Relaxed structures from a DFT study of Pt on Hf's site in HfZrO4 (P21)

They can include metastable forms and reference structures, such as a clean host or a free molecule. Learned potentials proposed many of the starting structures, and made any amorphous part.

A periodic cell (Hf31O128PtZr32, charge -2), relaxed in r2SCAN:
192
Lattice="10.1016 -10.1551 -0.0009 -10.1016 -10.1551 0.0009 -10.097 0 -10.5312" pbc="T T T"
Hf -13.969 -15.25 -10.359
Hf -8.938 -15.171 -10.36
Hf -13.992 -10.14 -10.384
Hf -8.921 -10.112 -10.351
Hf -13.963 -5.058 -10.364
Hf -3.873 -10.146 -10.347
Hf -8.856 -4.957 -10.295
Pt -18.785 -10.352 -10.22
O -7.921 -6.933 -9.876
O -8.057 -2.835 -9.901
O -7.899 -16.965 -9.826
O -12.97 -11.935 -9.831
O -7.904 -11.932 -9.839
O -2.816 -11.944 -9.83
O -12.95 -6.863 -9.841
O -2.846 -6.87 -9.824
O -10.301 -13.892 -9.324
O -5.246 -13.947 -9.347
O -15.34 -8.876 -9.334
O -5.264 -8.873 -9.34
O -10.298 -8.84 -9.331
O -10.413 -3.777 -9.257
O -5.262 -3.844 -9.308
O -15.405 -11.448 -9.171
O -0.074 -11.36 -9.156
O -10.303 -6.307 -9.158
O -5.235 -16.491 -9.126
O -10.262 -16.392 -9.142
O -10.288 -11.376 -9.133
O -5.236 -11.42 -9.128
O -0.475 -8.682 -9.078
O -5.224 -6.358 -9.122
O -7.938 -19.531 -8.61
O -12.998 -14.503 -8.606
O -7.941 -14.473 -8.603
O -2.934 -14.546 -8.582
O -2.977 -9.505 -8.553
O -13.005 -9.446 -8.615
O -7.951 -9.444 -8.593
O -8.094 -4.737 -8.376
Zr -8.976 -17.736 -8.106
Zr -13.988 -12.676 -8.075
Zr -3.851 -12.672 -8.069
Zr -8.918 -12.643 -8.067
Zr -13.967 -7.593 -8.077
Zr -3.849 -7.619 -8.063
Zr -8.903 -7.535 -8.089
Zr -8.931 -2.583 -8.062
Zr -16.345 -10.134 -7.764
Zr -11.286 -15.185 -7.727
Zr -6.243 -15.218 -7.742
Zr -11.286 -10.107 -7.741
Zr -6.229 -10.119 -7.733
Zr -1.158 -10.087 -7.72
Zr -6.228 -5.118 -7.698
Zr -11.289 -5.045 -7.735
O -7.206 -1.856 -7.256
O -7.223 -17.051 -7.188
O -12.27 -11.972 -7.193
O -7.206 -11.962 -7.187
O -2.132 -11.996 -7.207
O -7.148 -7.002 -7.185
O -12.256 -6.904 -7.203
O -2.17 -6.862 -7.172
O -9.917 -13.923 -6.662
O -4.878 -13.945 -6.678
O -14.973 -8.87 -6.685
O -9.91 -8.848 -6.7
O -4.858 -3.792 -6.657
O -4.864 -8.868 -6.648
O 0.228 -8.846 -6.592
O -9.92 -3.775 -6.629
O -9.917 -16.457 -6.47
O -4.855 -16.485 -6.473
O -14.965 -11.403 -6.482
O -9.912 -11.389 -6.474
O -4.84 -11.405 -6.468
O 0.186 -11.38 -6.461
O -9.905 -6.312 -6.467
O -4.854 -6.33 -6.442
O -7.251 -14.474 -5.96
O -2.202 -14.468 -5.962
O -12.305 -9.396 -5.974
O -2.197 -9.373 -5.961
O 2.864 -9.43 -5.978
O -2.196 -4.308 -5.952
O -7.226 -9.43 -5.941
O -7.226 -4.33 -5.923
Hf -6.233 -17.763 -5.46
Hf -11.274 -12.66 -5.436
Hf -6.217 -12.67 -5.442
Hf -1.17 -12.658 -5.436
Hf -11.263 -7.592 -5.449
Hf -6.219 -7.615 -5.41
Hf -1.164 -7.576 -5.424
Hf -6.218 -2.527 -5.443
Hf -8.929 -15.2 -5.089
Hf -3.872 -15.217 -5.104
Hf -13.983 -10.134 -5.1
Hf -8.922 -10.128 -5.109
Hf -3.879 -10.128 -5.091
Hf 1.166 -10.119 -5.093
Hf -8.931 -5.051 -5.085
Hf -3.87 -5.053 -5.082
O -2.836 -17.009 -4.575
O -7.901 -11.945 -4.566
O -2.847 -11.921 -4.567
O 2.202 -11.947 -4.589
O -7.9 -6.852 -4.581
O -2.85 -6.855 -4.552
O 2.198 -6.854 -4.579
O -2.85 -1.777 -4.563
O -5.242 -13.945 -4.079
O -0.199 -13.926 -4.055
O -10.278 -8.857 -4.131
O 4.852 -8.873 -4.082
O -5.24 -3.777 -4.057
O -0.193 -3.764 -4.053
O -5.243 -8.868 -4.042
O -0.208 -8.845 -4.034
O -5.211 -16.503 -3.891
O -0.187 -16.468 -3.862
O -10.29 -11.387 -3.877
O -5.238 -11.407 -3.873
O -0.178 -11.387 -3.86
O 4.88 -11.406 -3.862
O -0.184 -6.304 -3.865
O -5.224 -6.322 -3.844
O -2.885 -19.578 -3.354
O -7.955 -14.524 -3.326
O -2.899 -14.499 -3.345
O 2.147 -14.508 -3.327
O -7.96 -9.452 -3.33
O -2.892 -9.424 -3.339
O 2.148 -9.441 -3.345
O -2.884 -4.346 -3.334
Zr -3.851 -17.749 -2.796
Zr -3.878 -12.658 -2.797
Zr 1.183 -12.654 -2.801
Zr -8.924 -12.63 -2.794
Zr -8.934 -7.584 -2.792
Zr -3.864 -7.585 -2.778
Zr 1.182 -7.572 -2.792
Zr -3.842 -2.508 -2.784
Zr -6.225 -15.253 -2.511
Zr -1.191 -15.197 -2.451
Zr -11.26 -10.102 -2.466
Zr -1.182 -10.107 -2.455
Zr 3.87 -10.121 -2.475
Zr -6.235 -5.051 -2.457
Zr -6.253 -10.147 -2.433
Zr -1.16 -5.019 -2.434
O 2.951 -7.002 -1.998
O -2.192 -16.988 -1.908
O -7.171 -12.059 -1.92
O -2.157 -11.956 -1.928
O 2.9 -11.972 -1.935
O -7.207 -6.891 -1.922
O -2.142 -6.869 -1.918
O -2.106 -1.817 -1.914
O -10.105 -8.707 -1.557
O -4.868 -13.948 -1.402
O 0.17 -13.902 -1.396
O -4.876 -8.865 -1.402
O 5.239 -8.88 -1.412
O 0.185 -8.834 -1.389
O -4.864 -3.789 -1.408
O 0.198 -3.739 -1.377
O -4.832 -16.501 -1.215
O 0.204 -16.425 -1.195
O -4.841 -11.408 -1.22
O 0.195 -11.373 -1.198
O 5.259 -11.414 -1.2
O -9.801 -11.325 -1.212
O -4.862 -6.329 -1.188
O 0.235 -6.269 -1.201
O 2.851 -14.46 -0.702
O -2.211 -14.45 -0.688
O -7.221 -9.406 -0.703
O -2.209 -9.383 -0.701
O 2.862 -9.429 -0.699
O 7.879 -9.402 -0.68
O 2.994 -4.619 -0.717
O -2.194 -4.298 -0.692
Hf -1.145 -17.781 -0.164
Hf -6.25 -12.801 -0.193
Hf 3.879 -12.672 -0.171
Hf -1.183 -12.648 -0.171
Hf -6.265 -7.609 -0.16
Hf -1.141 -7.55 -0.166
Hf 3.875 -7.599 -0.19
Hf -1.097 -2.451 -0.164

A periodic cell (Hf31O128PtZr32, charge -4), relaxed in r2SCAN:
192
Lattice="10.1016 -10.1551 -0.0009 -10.1016 -10.1551 0.0009 -10.097 0 -10.5312" pbc="T T T"
Hf -13.95 -15.256 -10.374
Hf -8.912 -15.202 -10.369
Hf -3.867 -10.165 -10.36
Hf -14.011 -10.14 -10.369
Hf -8.93 -10.135 -10.373
Hf -13.945 -5.032 -10.353
Hf -8.915 -5.079 -10.347
O -2.863 -11.977 -9.852
O -7.918 -6.93 -9.851
O -7.834 -16.91 -9.779
O -12.92 -11.942 -9.839
O -7.9 -11.92 -9.841
O -12.936 -6.852 -9.835
O -2.846 -6.899 -9.831
O -7.925 -2.236 -9.848
O -15.341 -8.817 -9.351
O -10.278 -13.914 -9.341
O -5.237 -13.933 -9.344
O -10.302 -8.874 -9.346
O -5.262 -8.879 -9.346
O -10.322 -3.843 -9.333
O -5.224 -3.821 -9.333
O -10.283 -11.396 -9.153
O -10.259 -16.42 -9.143
O -5.187 -16.445 -9.105
O -0.269 -11.502 -9.089
O -15.256 -11.428 -9.117
O -5.245 -11.414 -9.131
O -0.4 -8.741 -9.14
O -10.281 -6.358 -9.125
O -5.229 -6.354 -9.13
O -12.977 -14.529 -8.616
O -7.928 -14.459 -8.602
O -2.892 -14.525 -8.592
O -7.954 -9.453 -8.609
O -2.958 -9.51 -8.573
O -12.997 -9.426 -8.631
O -7.998 -4.498 -8.547
O -7.966 -19.483 -8.417
Zr -8.945 -17.773 -8.093
Zr -13.96 -12.688 -8.068
Zr -8.918 -12.655 -8.079
Zr -3.853 -12.665 -8.072
Zr -13.97 -7.588 -8.06
Zr -8.908 -7.6 -8.069
Zr -3.846 -7.624 -8.078
Zr -8.975 -2.529 -8.087
Zr -16.381 -10.138 -7.808
Zr -11.297 -10.129 -7.762
Zr -1.125 -10.125 -7.783
Zr -11.267 -15.221 -7.743
Zr -6.247 -15.214 -7.73
Zr -6.228 -10.13 -7.741
Zr -11.278 -5.07 -7.734
Zr -6.236 -5.073 -7.742
O -7.219 -17.012 -7.154
O -12.256 -11.972 -7.2
O -7.201 -11.969 -7.198
O -2.176 -12.006 -7.166
O -12.244 -6.912 -7.19
O -7.194 -6.926 -7.197
O -2.169 -6.887 -7.183
O -7.219 -1.83 -7.231
O -9.916 -13.948 -6.674
O -4.873 -13.948 -6.673
O -14.976 -8.873 -6.695
O -9.928 -8.88 -6.71
O -4.878 -8.87 -6.674
O -9.925 -3.808 -6.662
O -4.872 -3.8 -6.682
O 0.201 -8.866 -6.588
O -9.934 -16.486 -6.46
O -4.84 -16.491 -6.459
O -14.958 -11.419 -6.472
O -9.91 -11.416 -6.526
O -4.856 -11.401 -6.476
O 0.192 -11.406 -6.467
O -9.895 -6.346 -6.45
O -4.85 -6.334 -6.467
O -2.199 -14.497 -5.965
O -12.307 -9.409 -5.983
O -7.249 -9.405 -5.982
O -2.214 -9.391 -5.971
O -7.245 -4.347 -5.958
O -2.205 -4.321 -5.969
O -7.247 -14.489 -5.946
O 2.892 -9.44 -5.913
Hf -6.234 -17.774 -5.454
Hf -11.271 -12.677 -5.452
Hf -6.236 -2.513 -5.47
Hf -6.222 -12.673 -5.433
Hf -1.176 -12.683 -5.448
Hf -11.246 -7.618 -5.414
Hf -6.212 -7.603 -5.431
Hf -1.182 -7.618 -5.435
Hf -8.93 -15.241 -5.099
Hf -3.87 -15.229 -5.091
Hf -8.934 -10.169 -5.145
Hf -13.994 -10.137 -5.115
Hf -3.893 -10.128 -5.098
Hf 1.173 -10.126 -5.107
Hf -8.918 -5.103 -5.063
Hf -3.876 -5.064 -5.1
O -2.83 -17.024 -4.568
O -7.95 -12.013 -4.632
O -2.851 -11.936 -4.567
O 2.197 -11.94 -4.588
O -2.861 -6.868 -4.559
O 2.175 -6.915 -4.584
O -2.86 -1.793 -4.589
O -7.881 -6.91 -4.543
O -5.236 -13.95 -4.077
O -0.189 -13.963 -4.078
O -10.253 -8.898 -4.135
O 4.857 -8.866 -4.073
O -5.235 -8.838 -4.076
O -5.232 -3.764 -4.097
O -0.207 -3.8 -4.061
O -10.325 -11.423 -3.966
O -0.218 -8.876 -4.038
O -5.229 -16.49 -3.863
O -5.249 -11.392 -3.894
O -0.187 -11.413 -3.876
O 4.861 -11.396 -3.875
O -5.227 -6.301 -3.859
O -0.199 -6.343 -3.862
O -0.141 -16.523 -3.82
O -2.895 -19.595 -3.366
O -2.87 -14.517 -3.355
O 2.181 -14.458 -3.374
O -7.962 -9.606 -3.393
O -8.003 -14.648 -3.331
O 2.131 -9.452 -3.329
O -2.901 -9.443 -3.34
O -2.894 -4.362 -3.341
Zr -3.855 -17.759 -2.793
Zr -8.943 -12.69 -2.817
Zr -3.873 -12.673 -2.823
Zr 1.181 -12.667 -2.819
Zr -3.897 -7.612 -2.802
Zr 1.175 -7.596 -2.8
Zr -3.861 -2.498 -2.811
Zr -8.799 -7.729 -2.685
Zr -1.16 -15.254 -2.465
Zr -6.248 -15.205 -2.468
Zr -11.253 -10.17 -2.485
Zr -1.192 -10.141 -2.472
Zr 3.863 -10.125 -2.483
Zr -6.214 -4.972 -2.483
Zr -1.186 -5.062 -2.448
Zr -6.322 -10.258 -2.339
O -7.029 -12.392 -2.143
O -2.135 -11.998 -1.952
O 2.907 -6.95 -1.956
O -2.202 -17.006 -1.903
O 2.892 -11.969 -1.943
O -2.161 -6.919 -1.933
O -7.214 -6.645 -1.931
O -2.214 -1.826 -1.903
O -10.135 -8.771 -1.562
O -4.802 -13.998 -1.405
O 0.194 -13.95 -1.424
O -9.946 -11.494 -1.389
O -4.89 -8.895 -1.376
O 0.175 -8.881 -1.404
O 5.22 -8.874 -1.416
O -4.84 -3.759 -1.396
O 0.22 -3.841 -1.383
O -4.766 -11.449 -1.251
O -4.859 -16.508 -1.204
O 0.219 -16.488 -1.162
O 0.202 -11.408 -1.213
O 5.224 -11.391 -1.213
O 0.192 -6.356 -1.192
O -4.819 -6.302 -1.209
O -7.462 -8.826 -1.084
O -2.176 -14.487 -0.687
O 2.858 -14.407 -0.699
O -2.21 -9.417 -0.704
O 2.848 -9.417 -0.704
O 7.86 -9.425 -0.699
O 2.927 -4.504 -0.659
O -2.175 -4.336 -0.699
Hf -1.131 -17.829 -0.166
Hf -6.186 -12.753 -0.234
Hf -1.175 -12.684 -0.19
Hf 3.881 -12.657 -0.167
Hf -1.185 -7.613 -0.175
Hf 3.879 -7.606 -0.187
Hf -6.213 -7.505 -0.199
Hf -1.087 -2.464 -0.176
Pt -7.704 -10.492 -0.039

A periodic cell (Hf15O64PtZr16, charge -4), relaxed in r2SCAN with forces of up to 0.16 eV/Å left:
96
Lattice="-0.0046 0 10.5321 10.0993 0 5.2652 -0.0023 10.1551 5.266" pbc="T T T"
Zr 1.146 2.607 2.413
O 2.848 3.302 3.374
O 5.203 1.258 3.827
O 0.239 1.357 3.924
O 0.202 6.371 3.894
O 0.201 3.889 4.077
O 2.838 0.699 4.495
O 7.846 0.782 4.555
O 2.986 5.613 4.573
Hf 3.848 2.539 5.056
Hf 6.212 0 5.442
Hf 1.15 0.052 5.424
Hf 1.237 5.183 5.49
O 2.178 3.233 5.944
O 2.046 7.489 5.861
O 7.233 3.281 5.958
O 4.82 1.266 6.436
O 4.831 6.296 6.483
Pt 1.363 10.134 6.613
O 9.551 1.536 6.67
O 4.86 3.78 6.693
O 7.13 0.635 7.207
O 2.127 0.698 7.17
O 7.186 5.773 7.201
O 2.048 5.493 7.377
Zr 6.236 2.517 7.74
Zr 1.174 2.594 7.746
Zr 1.19 7.617 7.69
Zr 6.197 7.61 7.726
Zr 8.991 0.059 8.042
Zr 3.835 10.092 8.015
Zr 3.831 0.019 8.119
Zr 3.865 5.006 8.135
Zr 8.916 5.128 8.095
O 2.918 3.158 8.642
O 7.936 3.28 8.61
O 2.944 8.216 8.59
O 7.878 8.304 8.604
O 0.037 1.446 9.023
O 5.296 1.252 9.099
O 5.244 6.331 9.144
O 0.16 6.427 9.165
O 0.191 3.912 9.335
O 0.164 8.941 9.33
O 5.241 8.885 9.3
O 5.222 3.783 9.379
O 2.953 0.682 9.776
O 7.95 0.767 9.808
O 7.895 5.81 9.848
O 2.862 5.837 9.871
Hf 8.973 7.669 10.316
Hf 8.976 2.601 10.365
Hf 3.874 7.617 10.374
Hf 3.742 2.368 10.457
Hf 6.219 5.039 10.71
Hf 1.146 5.189 10.723
O 7.279 3.283 11.233
O 2.18 3.476 11.203
O 7.244 8.347 11.208
O 2.175 8.37 11.21
O 5.062 1.24 11.652
O 9.905 1.318 11.714
O 4.848 6.323 11.72
O 9.818 6.349 11.78
O 9.906 3.841 11.927
O 4.848 8.862 11.898
O 9.857 8.853 11.877
O 4.895 3.76 11.996
O 2.735 1.365 12.268
O 7.265 0.661 12.437
O 7.176 5.782 12.474
O 2.135 5.858 12.492
Zr 6.258 2.49 12.996
Zr 6.23 7.64 12.976
Zr 1.138 7.722 13.028
Zr 3.84 5.047 13.298
Zr 8.913 5.126 13.333
Zr 8.978 0.037 13.367
O 7.906 3.318 13.864
O 2.92 8.258 13.865
O 7.928 8.328 13.87
O 5.235 6.34 14.386
O 0.122 8.874 14.461
O 5.242 3.785 14.616
O 5.267 8.873 14.555
O 7.891 5.829 15.123
Hf 8.937 2.569 15.594
Hf 3.857 7.522 15.589
Hf 8.914 7.669 15.615
Hf 6.28 10.141 15.898
Hf 6.213 5.049 15.971
O 7.207 8.319 16.487
O 9.862 6.451 17.046
O 4.787 8.836 17.134
O 9.874 8.957 17.132
O 9.927 3.95 17.189

A periodic cell (Hf15O64PtZr16, charge +2, net moment 2 μB), relaxed in HSE06 with forces of up to 0.16 eV/Å left:
96
Lattice="-0.0046 0 10.5321 10.0993 0 5.2652 -0.0023 10.1551 5.266" pbc="T T T"
O 2.106 0.572 1.976
Zr 1.156 2.586 2.468
O 2.877 3.235 3.312
O 0.129 1.284 3.756
O 5.252 1.272 3.853
O 0.2 6.409 3.867
O 0.203 3.843 4.036
O 2.852 0.744 4.519
O 7.887 0.762 4.53
O 2.874 5.807 4.544
Hf 3.868 2.541 5.09
Hf 6.266 0.016 5.429
Hf 1.181 5.104 5.437
O 2.201 3.309 5.95
O 7.238 3.257 5.979
O 2.19 8.238 5.951
O 10.064 1.257 6.291
O 4.876 1.254 6.447
O 4.903 6.322 6.467
O 4.876 3.787 6.692
O 2.196 0.746 7.214
O 7.245 0.755 7.184
O 2.192 5.793 7.198
O 7.26 5.822 7.172
Zr 6.235 2.538 7.73
Zr 1.166 2.577 7.699
Zr 6.282 7.6 7.732
Zr 1.228 7.546 7.842
Zr 3.893 5.062 8.056
Zr 8.938 5.105 8.059
Zr 3.967 10.118 8.125
O 2.87 3.238 8.646
O 7.911 3.306 8.605
O 2.906 8.333 8.626
O 7.984 8.336 8.624
O 5.039 1.253 9.127
O 5.247 6.342 9.107
O 0.19 6.356 9.159
O 5.254 3.818 9.323
O 0.189 3.861 9.311
O 5.272 8.884 9.326
O 0.184 8.89 9.393
O 7.827 0.787 9.792
O 2.86 5.813 9.817
O 7.934 5.845 9.819
O 2.487 0.634 9.926
Hf 8.917 2.568 10.339
Hf 3.907 2.631 10.388
Hf 3.901 7.582 10.369
Hf 8.936 7.631 10.366
Hf 6.187 0.003 10.713
Hf 1.179 5.068 10.706
Hf 6.264 5.087 10.692
Hf 1.198 10.141 10.705
O 7.234 3.28 11.239
O 2.197 3.263 11.26
O 2.256 8.378 11.274
O 7.306 8.398 11.283
O 9.932 1.265 11.608
O 4.736 1.238 11.737
O 4.889 6.342 11.737
O 9.929 6.392 11.775
O 4.871 3.807 11.925
O 9.897 3.837 11.918
O 4.911 8.87 11.937
O 10.016 8.916 12.03
O 7.181 0.764 12.435
O 7.241 5.821 12.439
O 2.188 5.809 12.453
Zr 6.24 2.568 13.009
Zr 1.237 7.616 13.024
Zr 6.265 7.603 13.005
Zr 3.879 10.093 13.221
Zr 8.901 0.043 13.29
Zr 3.868 5.072 13.33
Zr 8.925 5.107 13.334
Zr 8.85 10.149 13.396
O 7.87 3.35 13.887
O 2.918 8.341 13.89
O 7.957 8.344 13.897
O 10.071 1.441 14.13
O 5.24 6.341 14.373
O 5.209 3.812 14.588
O 5.266 8.882 14.58
O 0.23 9.05 14.765
O 7.907 5.853 15.088
Hf 8.935 2.533 15.552
Hf 3.949 7.565 15.605
Hf 8.93 7.612 15.682
Hf 6.26 5.037 15.961
Pt 1.22 9.948 16.27
O 7.271 8.413 16.534
O 9.936 6.343 17.021
O 9.901 3.788 17.206
O 4.875 8.858 17.213
O 9.981 8.883 17.294

A periodic cell (Hf15O64PtZr16), relaxed in HSE06 with forces of up to 0.17 eV/Å left:
96
Lattice="-0.0046 0 10.5321 10.0993 0 5.2652 -0.0023 10.1551 5.266" pbc="T T T"
O 2.162 0.642 1.962
Zr 1.169 2.547 2.427
O 2.874 3.223 3.31
O 0.142 1.29 3.775
O 5.233 1.275 3.858
O 0.187 6.394 3.863
O 0.193 3.836 4.041
O 2.861 0.737 4.545
O 7.865 0.748 4.545
O 2.877 5.778 4.557
Hf 3.861 2.54 5.096
Hf 6.217 0.021 5.446
Hf 1.175 5.094 5.435
O 2.183 3.291 5.946
O 2.198 8.206 5.928
O 7.229 3.264 5.972
O 10.029 1.268 6.322
O 4.852 1.278 6.479
O 4.889 6.335 6.468
O 4.866 3.809 6.69
O 2.159 0.726 7.191
O 7.24 0.754 7.182
O 2.172 5.779 7.204
O 7.235 5.805 7.183
Zr 6.213 2.545 7.737
Zr 1.157 2.557 7.712
Zr 6.253 7.607 7.734
Zr 1.213 7.577 7.794
Zr 8.893 0.015 8.075
Zr 3.873 5.06 8.078
Zr 8.925 5.099 8.066
Zr 3.915 10.15 8.08
O 2.862 3.247 8.613
O 7.907 3.289 8.601
O 2.894 8.334 8.607
O 7.963 8.315 8.614
O 5.155 1.254 9.126
O 5.234 6.341 9.114
O 0.177 6.37 9.136
O 5.214 3.796 9.335
O 0.18 3.863 9.321
O 0.183 8.901 9.348
O 5.254 8.887 9.326
O 7.869 0.761 9.797
O 2.844 5.832 9.821
O 7.915 5.822 9.825
O 2.755 0.68 9.906
Hf 8.919 2.561 10.339
Hf 3.817 2.505 10.374
Hf 3.883 7.613 10.374
Hf 8.932 7.639 10.363
Hf 6.21 0.011 10.708
Hf 1.164 5.092 10.71
Hf 6.227 5.067 10.696
Hf 1.186 10.153 10.689
O 2.19 3.313 11.249
O 7.236 3.277 11.236
O 2.203 8.356 11.246
O 7.265 8.386 11.259
O 9.925 1.27 11.621
O 4.865 6.349 11.731
O 4.843 1.267 11.755
O 9.912 6.375 11.758
O 4.866 3.806 11.945
O 9.895 3.827 11.93
O 4.865 8.893 11.958
O 9.973 8.9 11.979
O 7.215 0.753 12.44
O 7.221 5.82 12.441
O 2.164 5.815 12.467
Zr 6.223 2.559 13.001
Zr 1.2 7.641 13.025
Zr 6.233 7.626 12.993
Zr 8.906 0.028 13.31
Zr 3.854 5.065 13.319
Zr 8.907 5.104 13.33
Zr 3.804 10.141 13.361
O 7.868 3.345 13.885
O 2.909 8.305 13.869
O 7.945 8.354 13.868
O 10.057 1.436 14.149
O 5.232 6.337 14.363
O 5.205 3.812 14.597
O 5.265 8.877 14.591
O 0.218 9.002 14.704
O 7.899 5.856 15.091
Hf 8.932 2.524 15.575
Hf 3.937 7.577 15.603
Hf 8.924 7.631 15.648
Hf 6.244 5.047 15.96
Pt 1.24 9.929 16.229
O 7.256 8.386 16.524
O 9.909 6.361 17.017
O 9.895 3.805 17.208
O 4.868 8.874 17.21
O 9.943 8.893 17.251

A periodic cell (Hf15O64PtZr16, charge -1, net moment 1 μB), relaxed in HSE06 with forces of up to 0.14 eV/Å left:
96
Lattice="-0.0046 0 10.5321 10.0993 0 5.2652 -0.0023 10.1551 5.266" pbc="T T T"
O 2.163 0.698 1.886
Zr 1.129 2.544 2.429
Zr 3.878 0.011 2.792
O 2.878 3.204 3.305
O 5.228 1.271 3.847
O 0.207 1.292 3.887
O 0.202 6.394 3.875
O 0.189 3.849 4.053
O 2.87 0.716 4.541
O 7.879 0.74 4.568
O 2.917 5.705 4.567
Hf 3.846 2.541 5.086
Hf 1.174 0.025 5.429
Hf 6.217 0.011 5.445
Hf 1.191 5.114 5.459
O 2.164 3.259 5.947
O 7.229 3.258 5.982
O 2.183 7.916 5.969
O 4.832 1.273 6.469
O 4.883 6.327 6.477
O 9.707 1.411 6.65
O 4.869 3.799 6.695
O 2.152 0.717 7.194
O 7.145 0.679 7.229
O 7.233 5.81 7.192
O 2.118 5.669 7.274
Zr 6.228 2.528 7.742
Zr 1.154 2.565 7.737
Zr 6.25 7.621 7.732
Zr 1.191 7.592 7.761
Zr 8.927 0.061 8.056
Zr 3.867 5.051 8.082
Zr 8.928 5.12 8.082
O 2.877 3.224 8.615
O 7.912 3.297 8.612
O 2.882 8.343 8.595
O 7.974 8.328 8.602
O 0.015 1.417 8.985
O 5.186 1.268 9.124
O 5.236 6.348 9.11
O 0.175 6.377 9.149
O 5.215 3.8 9.346
O 0.184 3.865 9.33
O 0.185 8.916 9.315
O 5.253 8.887 9.304
O 2.85 0.666 9.839
O 7.893 0.769 9.805
O 2.863 5.828 9.836
O 7.922 5.839 9.837
Hf 3.825 2.504 10.376
Hf 8.932 2.571 10.359
Hf 3.881 7.618 10.361
Hf 8.968 7.671 10.362
Hf 6.217 0.015 10.691
Hf 1.163 5.113 10.713
Hf 6.238 5.075 10.697
O 2.175 3.301 11.238
O 7.239 3.277 11.241
O 2.194 8.357 11.235
O 7.261 8.363 11.233
O 4.86 1.265 11.746
O 9.905 1.289 11.696
O 4.867 6.345 11.726
O 9.877 6.374 11.774
O 4.869 3.798 11.949
O 9.896 3.833 11.938
O 4.864 8.879 11.931
O 9.993 8.94 11.91
O 7.219 0.734 12.45
O 2.167 5.815 12.472
O 7.207 5.795 12.459
Zr 6.235 2.551 13.008
Zr 6.248 7.63 12.985
Zr 1.193 7.663 13.005
Zr 8.929 0.047 13.33
Zr 3.85 5.052 13.317
Zr 8.905 5.101 13.344
Zr 3.835 10.148 13.338
O 7.96 8.327 13.846
O 7.879 3.324 13.895
O 2.925 8.288 13.863
O 5.239 6.336 14.366
O 5.218 3.803 14.598
O 5.279 8.885 14.567
O 0.272 8.967 14.595
O 7.904 5.843 15.107
Hf 8.942 2.52 15.63
Hf 3.928 7.558 15.593
Hf 8.921 7.649 15.629
Hf 6.243 5.043 15.969
Pt 1.336 9.918 16.088
O 7.237 8.377 16.509
O 9.911 6.403 17.025
O 9.928 3.89 17.206
O 4.847 8.876 17.189
O 9.924 8.922 17.21

A periodic cell (Hf15O64PtZr16, charge -2), relaxed in HSE06:
96
Lattice="-0.0046 0 10.5321 10.0993 0 5.2652 -0.0023 10.1551 5.266" pbc="T T T"
O 2.183 0.791 1.925
Zr 1.179 2.578 2.471
Zr 3.869 0.005 2.788
O 2.879 3.25 3.352
O 5.226 1.271 3.84
O 0.204 1.289 3.858
O 0.206 6.34 3.876
O 0.192 3.822 4.057
O 2.863 0.741 4.543
O 7.887 0.773 4.546
O 2.908 5.716 4.551
Hf 3.886 2.536 5.09
Hf 1.168 0.022 5.422
Hf 1.195 5.095 5.446
O 2.186 3.236 5.952
O 7.252 3.278 5.97
O 2.181 7.947 5.997
O 4.86 1.271 6.462
O 4.848 6.332 6.468
O 9.712 1.297 6.576
O 4.876 3.8 6.691
O 2.169 0.728 7.192
O 7.174 0.681 7.209
O 7.214 5.796 7.192
O 2.113 5.63 7.263
Zr 6.246 2.527 7.73
Zr 1.198 2.579 7.713
Zr 1.162 7.641 7.667
Zr 6.207 7.625 7.726
Zr 3.86 0.003 8.075
Zr 3.864 5.079 8.072
Zr 8.918 5.106 8.081
O 2.895 3.249 8.625
O 7.936 3.262 8.592
O 2.851 8.382 8.611
O 7.845 8.36 8.626
O 0.14 1.311 9.038
O 5.266 1.284 9.117
O 0.162 6.379 9.132
O 5.227 6.363 9.114
O 0.218 3.842 9.333
O 5.244 3.825 9.341
O 0.164 8.919 9.325
O 5.208 8.905 9.31
O 7.916 0.734 9.826
O 2.977 0.761 9.808
O 7.922 5.817 9.814
O 2.852 5.865 9.814
Hf 8.938 2.534 10.356
Hf 3.884 2.567 10.374
Hf 3.847 7.642 10.354
Hf 8.991 7.681 10.373
Hf 6.221 0.002 10.686
Pt 1.234 0.903 10.714
Hf 1.182 5.141 10.726
Hf 6.252 5.094 10.707
Hf 6.234 10.144 10.7
O 7.266 3.275 11.229
O 7.214 8.344 11.222
O 2.168 8.383 11.239
O 2.356 3.521 11.339
O 4.874 1.287 11.737
O 9.916 1.286 11.73
O 4.856 6.348 11.714
O 9.892 6.308 11.735
O 9.917 3.805 11.941
O 4.847 8.886 11.927
O 4.95 3.816 11.977
O 9.792 8.777 12.012
O 7.215 0.712 12.443
O 7.231 5.805 12.457
O 2.167 5.891 12.478
Zr 6.258 2.531 13.004
Zr 6.213 7.627 12.985
Zr 1.138 7.699 13.037
Zr 3.834 5.061 13.283
Zr 8.937 5.104 13.329
Zr 8.931 10.123 13.311
O 7.938 3.282 13.869
O 2.888 8.333 13.862
O 7.877 8.317 13.905
O 5.225 6.33 14.352
O 0.099 8.846 14.461
O 5.246 3.796 14.601
O 5.242 8.897 14.568
O 7.906 5.798 15.1
Hf 8.926 2.559 15.613
Hf 3.842 7.585 15.6
Hf 8.912 7.633 15.617
Hf 6.213 5.076 15.96
O 7.212 8.342 16.506
O 9.884 6.383 17.037
O 9.958 3.841 17.197
O 4.835 8.893 17.194
O 9.876 8.916 17.151
Zr 8.922 10.122 18.607
